Within r2SCAN+D3(BJ), MgCdSn<sub>2</sub>O<sub>4</sub> [Pmm2, #25] is found to have a formation energy per atom of -1.58 eV/atom. Within rev-vdW-DF2, LaFCl<sub>2</sub> [P6<sub>3</sub>/mmc, #194] is found to have an average volume per atom of 23.9 A^3/atom.